Calculated properties

Compound; System; Method; Remark; Result
breaking of the Sc-O bond in a cluster model of Sc2O3, Sc(OH)2(H2O)-OSc(OH)2(H2O), on reaction with HCl in the aqueous phase; with 3 extra waters treated explicitly, 1 mol L⁻¹ preassembled etchant, metal first coordinates the incoming group; LC-ωPBE-D3(BJ)/SMD//B3LYP-D4; "this method missed its lab check; the metal has fewer neighbors than in many solids, so may react far more easily than its film; the metal may hold too few waters; ωB97M-V's barriers on metals are below measured ones; forms with a further bridge, which can be much lower, were left out"; "free energy of activation ΔG_act (25 °C, max. rise from reactants or any prior minimum) 62.8 kJ/mol; log10 of the Eyring rate constant per bond (s⁻¹) at 25 °C and 1 M preassociated etchant 1.8"
aqueous Al–Sb oxidation reaction between H2O2 and the Al(OH)2(H2O)–SbH2 molecular cluster model of AlSb; 3 more waters included explicitly, 1 mol dm⁻³ etchant, oxidation proceeds stepwise; PBE0-D3(BJ)/SMD//B3LYP-D4; "this method missed its lab check; the metal has fewer neighbors than in many solids, so may react far more easily than its film; the metal may hold too few waters; ωB97M-V's barriers on metals are below measured ones"; "free energy of activation ΔG_act (25 °C, max. rise from reactants or any prior minimum) 46.2 kJ/mol; lg(k/s⁻¹) per bond from Eyring theory at 25 °C and c(etchant) = 1 mol/L 4.7"
aqueous cleavage of the Si-Si bond of SiH(NH2)2-SiH3 (a cluster model of silicon-rich nitride) by OH⁻; with 3 extra explicit water molecules and 1 M etchant, via an associative route; DLPNO-CCSD(T)/CBS//B3LYP-D4 plus ωB97M-V/SMD solvation; this method missed its lab check; "free energy of activation ΔG_act (25 °C, max. rise from reactants or any prior minimum) 48.8 kJ/mol; lg(k/s⁻¹) per bond from Eyring theory at 25 °C and c(etchant) = 1 mol/L 4.2"
Si–O bond cleavage in SiF3-OAs(OH)2 (a cluster model of As-doped oxide) by OH⁻ in aqueous solution; extra explicit waters: 3, etchant: 1 M, mechanism: associative, path: alternative to the lowest found; PBE0-D3(BJ)/SMD//B3LYP-D4; this method missed its lab check; free energy of activation ΔG_act (25 °C, max. rise from reactants or any prior minimum) 57.3 kJ/mol
HF2⁻-mediated Si–Si scission of SiH3-SiH3 (a cluster representing silicon) in aqueous medium; with 3 extra explicit water molecules and 1 M etchant, via an associative route; r2SCAN-D4/SMD//B3LYP-D4; this method missed its lab check; "free energy of activation ΔG_act (25 °C, max. rise from reactants or any prior minimum) 93.1 kJ/mol; lg(k/s⁻¹) per bond from Eyring theory at 25 °C and c(etchant) = 1 mol/L -3.5"
aqueous cleavage of the Si-O bond of SiF2-O in the ring SiF2O(SiH2O)4 (a cluster model of SiO2) by F⁻; extra explicit waters: 3, etchant: 1 M, mechanism: associative, path: alternative to the lowest found; PBE0-D3(BJ)/SMD//B3LYP-D4; this method missed its lab check; free energy of activation ΔG_act (25 °C, max. rise from reactants or any prior minimum) 47.5 kJ/mol
aqueous reaction of water with the GeO2 model cluster Ge(OH)F2-OGe(OH)3 that breaks the Ge–O bond; neat H₂O, 3 added explicit H₂O, associative route other than the lowest-lying one located; PBE0-D3(BJ)/SMD//B3LYP-D4; this method missed its lab check; free energy of activation ΔG_act (25 °C, max. rise from reactants or any prior minimum) 32.5 kJ/mol
the aqueous cleavage of the Si-O bond of Si(OH)2F-OSiH3 (a cluster model of SiO2) by water (helped by F⁻); 3 further explicit waters, etchant at 1 mol/L, associative path; r2SCAN-D4/SMD//B3LYP-D4; this method missed its lab check; "free energy of activation ΔG_act (25 °C, max. rise from reactants or any prior minimum) 42.6 kJ/mol; lg(k/s⁻¹) per bond from Eyring theory at 25 °C and c(etchant) = 1 mol/L 5.3"
the aqueous cleavage of the Zr-N bond of ZrF3-NHZr(OH)3 (a cluster model of the oxidised surface of a nitride of Zr) by HCl; 3 further explicit waters, etchant at 1 mol/L, its parts already together, a path on which the metal first binds the new group; LC-ωPBE-D3(BJ)/SMD//B3LYP-D4; "this method missed its lab check; the metal has fewer neighbors than in many solids, so may react far more easily than its film; the metal may hold too few waters; ωB97M-V's barriers on metals are below measured ones; forms with a further bridge, which can be much lower, were left out"; "free energy of activation ΔG_act (25 °C, max. rise from reactants or any prior minimum) 66.6 kJ/mol; log10 of the Eyring rate constant per bond (s⁻¹) at 25 °C and 1 M preassociated etchant 1.1"
aqueous cleavage of the B-O bond of [B(OH)F2-OSiH3]⁻ (a cluster model of borosilicate glass) by HF; 3 extra explicit H2O, [etchant] = 1 M, dissociative mechanism; LC-ωPBE-D3(BJ)/SMD//B3LYP-D4; "this method missed its lab check; rough, as its top isn't a saddle"; "free energy of activation ΔG_act (25 °C, max. rise from reactants or any prior minimum) 79.7 kJ/mol; lg(k/s⁻¹) per bond from Eyring theory at 25 °C and c(etchant) = 1 mol/L -1.2"
breaking of the Si-Ge bond in a cluster model of SiGe, SiH3-GeH3, on reaction with HF in the aqueous phase; with 3 extra explicit water molecules and 1 M etchant, via an associative route; r2SCAN-D4/SMD//B3LYP-D4; "this method missed its lab check; ωB97M-V's barriers for Ge and SiGe are far above those from measured etch rates"; "free energy of activation ΔG_act (25 °C, max. rise from reactants or any prior minimum) 82.4 kJ/mol; lg(k/s⁻¹) per bond from Eyring theory at 25 °C and c(etchant) = 1 mol/L -1.6"
breaking of the Si-Ge bond in a cluster model of SiGe, SiH(GeH3)F-GeH3, on reaction with HF in the aqueous phase; with 3 extra explicit water molecules and 1 M etchant, via an associative route; ωB97M-V/C-PCM//B3LYP-D4; "this method missed its lab check; ωB97M-V's barriers for Ge and SiGe are far above those from measured etch rates"; "free energy of activation ΔG_act (25 °C, max. rise from reactants or any prior minimum) 100.6 kJ/mol; lg(k/s⁻¹) per bond from Eyring theory at 25 °C and c(etchant) = 1 mol/L -4.8"